- HfZr2Co3 (P-3m1), (10-10) surface, 3.8 Å film: PBEsol+DMFT long-time d-shell moment in the paramagnet (maximum over sites) 0.161 Bohr magnetons, largest equal-time local magnetic moment of any d shell 1.450 Bohr magnetons, m*/m_band 1.196
- Zr3TiCu2Au6 (I4mm): PBEsol+DMFT long-time d-shell moment in the paramagnet (maximum over sites) 0.744 Bohr magnetons, largest equal-time local magnetic moment of any d shell 1.750 Bohr magnetons, m*/m_band 1.449
- Mg6MnFeO8 (P4/mmm): PBEsol+DMFT long-time d-shell moment in the paramagnet (maximum over sites) 4.803 Bohr magnetons, largest equal-time local magnetic moment of any d shell 4.822 Bohr magnetons
- Heusler Co2MnGa: PBEsol+DMFT long-time d-shell moment in the paramagnet (maximum over sites) 3.295 Bohr magnetons, largest equal-time local magnetic moment of any d shell 3.506 Bohr magnetons
- ordered FeGa0.25Al0.75 (Pmmm), zinc-on-iron substitution (next to 6 Al and 2 Ga), Zn doping level: 12.5%: PBEsol+DMFT long-time d-shell moment in the paramagnet (maximum over sites) 0.567 Bohr magnetons, largest equal-time local magnetic moment of any d shell 1.760 Bohr magnetons
- Hf5TiC2N4 (P-3m1), neutral Hf vacancy (site 3 of 3), 36-atom cell: PBEsol+DMFT long-time d-shell moment in the paramagnet (maximum over sites) 0.081 Bohr magnetons, largest equal-time local magnetic moment of any d shell 1.454 Bohr magnetons
- Heusler MnFe2Ge (110), 4.0 Å slab: PBEsol+DMFT long-time d-shell moment in the paramagnet (maximum over sites) 3.804 Bohr magnetons, largest equal-time local magnetic moment of any d shell 3.907 Bohr magnetons
- Pd2Sn4Sb (R-3m), silver-on-palladium substitution, 1/8 substitution: PBEsol+DMFT long-time d-shell moment in the paramagnet (maximum over sites) 0.016 Bohr magnetons, largest equal-time local magnetic moment of any d shell 0.702 Bohr magnetons
- BaNb7O9 (P4/mmm), carbon-on-oxygen substitution (site 1 of 4), 1/18 substitution: PBEsol+DMFT long-time d-shell moment in the paramagnet (maximum over sites) 0.114 Bohr magnetons, largest equal-time local magnetic moment of any d shell 1.586 Bohr magnetons
- Rb2CrF5 (P4/mmm): PBEsol+DMFT long-time d-shell moment in the paramagnet (maximum over sites) 2.924 Bohr magnetons, largest equal-time local magnetic moment of any d shell 3.009 Bohr magnetons
- Ag2AuVTe4 (P-42m): PBEsol+DMFT long-time d-shell moment in the paramagnet (maximum over sites) 0.167 Bohr magnetons, largest equal-time local magnetic moment of any d shell 1.880 Bohr magnetons
- HfZrVSe6 (R3): PBEsol+DMFT long-time d-shell moment in the paramagnet (maximum over sites) 1.301 Bohr magnetons, largest equal-time local magnetic moment of any d shell 2.071 Bohr magnetons, m*/m_band 2.099
- FeAl2 (Fd-3m), silicon-on-aluminum substitution (14-fold site), 1/16 substitution: PBEsol+DMFT long-time d-shell moment in the paramagnet (maximum over sites) 0.361 Bohr magnetons, largest equal-time local magnetic moment of any d shell 1.698 Bohr magnetons
- MnPt4PdAs (P4/mmm), molybdenum-on-manganese substitution, 1/4 substitution: PBEsol+DMFT long-time d-shell moment in the paramagnet (maximum over sites) 4.179 Bohr magnetons, largest equal-time local magnetic moment of any d shell 4.250 Bohr magnetons
- CrFe4Ir (F-43m), Pt substituting for Ir, 1 in 4: PBEsol+DMFT long-time d-shell moment in the paramagnet (maximum over sites) 3.709 Bohr magnetons, largest equal-time local magnetic moment of any d shell 3.931 Bohr magnetons
- LaNiO3 (Imma), magnesium-on-nickel substitution, 1/8 substitution: PBEsol+DMFT long-time d-shell moment in the paramagnet (maximum over sites) 1.532 Bohr magnetons, largest equal-time local magnetic moment of any d shell 1.706 Bohr magnetons
- TaRh3 (0001) (P6_3/mmc), 6.6 Å slab: PBEsol+DMFT long-time d-shell moment in the paramagnet (maximum over sites) 0.138 Bohr magnetons, largest equal-time local magnetic moment of any d shell 1.282 Bohr magnetons, m*/m_band 1.178
- theta-manganese mononitride, magnesium-on-manganese substitution, 1/16 substitution: PBEsol+DMFT long-time d-shell moment in the paramagnet (maximum over sites) 3.741 Bohr magnetons, largest equal-time local magnetic moment of any d shell 3.914 Bohr magnetons
- TlCoF6 (R-3), scandium-on-cobalt substitution, 1/4 substitution: PBEsol+DMFT long-time d-shell moment in the paramagnet (maximum over sites) 3.808 Bohr magnetons, largest equal-time local magnetic moment of any d shell 3.831 Bohr magnetons
- Ti2CoGa (110) (P4/mmm), 3.9 Å slab: PBEsol+DMFT long-time d-shell moment in the paramagnet (maximum over sites) 0.213 Bohr magnetons, largest equal-time local magnetic moment of any d shell 1.666 Bohr magnetons, m*/m_band 1.248
- B2 TiCo (Pm-3m), Pt substituting for Ti, 1 in 16: PBEsol+DMFT long-time d-shell moment in the paramagnet (maximum over sites) 0.500 Bohr magnetons, largest equal-time local magnetic moment of any d shell 1.618 Bohr magnetons
- LiCu2AgO4 (Pmm2): PBEsol+DMFT long-time d-shell moment in the paramagnet (maximum over sites) 0.651 Bohr magnetons, largest equal-time local magnetic moment of any d shell 0.911 Bohr magnetons, m*/m_band 3.320
- MgLa2Co2 (P4/mbm), aluminum-on-cobalt substitution, 1/12 substitution: PBEsol+DMFT long-time d-shell moment in the paramagnet (maximum over sites) 0.808 Bohr magnetons, largest equal-time local magnetic moment of any d shell 1.579 Bohr magnetons
- Nb3Pd, thin film exposing the (010) face, thickness ≈ 9 Å, indexed as {110} in the underlying cubic cell: PBEsol+DMFT long-time d-shell moment in the paramagnet (maximum over sites) 0.228 Bohr magnetons, largest equal-time local magnetic moment of any d shell 1.806 Bohr magnetons, m*/m_band 1.149
- MnIr5 (010) (Cmmm), 17.0 Å slab: PBEsol+DMFT long-time d-shell moment in the paramagnet (maximum over sites) 1.829 Bohr magnetons, largest equal-time local magnetic moment of any d shell 2.637 Bohr magnetons, m*/m_band 2.059
- La2MnRh4Ge3 (P-4m2): PBEsol+DMFT (remark: not the ground state) long-time d-shell moment in the paramagnet (maximum over sites) 3.655 Bohr magnetons, largest equal-time local magnetic moment of any d shell 3.794 Bohr magnetons
- cupric sulfate (101) (P-42c), 11.8 Å slab: PBEsol+DMFT long-time d-shell moment in the paramagnet (maximum over sites) 0.960 Bohr magnetons, largest equal-time local magnetic moment of any d shell 0.986 Bohr magnetons
- CsCl-type cobalt monosilicide: PBEsol+DMFT long-time d-shell moment in the paramagnet (maximum over sites) 0.260 Bohr magnetons, largest equal-time local magnetic moment of any d shell 1.311 Bohr magnetons
- TiFeCo4 (F-43m), nickel-on-cobalt substitution, 1/16 substitution: PBEsol+DMFT long-time d-shell moment in the paramagnet (maximum over sites) 2.530 Bohr magnetons, largest equal-time local magnetic moment of any d shell 2.756 Bohr magnetons
- TiTaV2O6 (R3), W substituting for V (site 1 of 2), 1 in 8: PBEsol+DMFT long-time d-shell moment in the paramagnet (maximum over sites) 2.722 Bohr magnetons, largest equal-time local magnetic moment of any d shell 2.869 Bohr magnetons
- alpha′-CoFe, germanium-on-iron substitution, 1/16 substitution: PBEsol+DMFT long-time d-shell moment in the paramagnet (maximum over sites) 2.360 Bohr magnetons, largest equal-time local magnetic moment of any d shell 2.649 Bohr magnetons
- Fe12CoGe3 (Pm-3m), neutral germanium on the iron site (site 1 of 3), calculated in a cell of 32 atoms: PBEsol+DMFT long-time d-shell moment in the paramagnet (maximum over sites) 2.278 Bohr magnetons, largest equal-time local magnetic moment of any d shell 2.567 Bohr magnetons